When K$_4$HBrCl$_2$ in P2/m is calculated with r2SCAN+rVV10, the energy spacing of the two uppermost valence bands is 1.89 eV.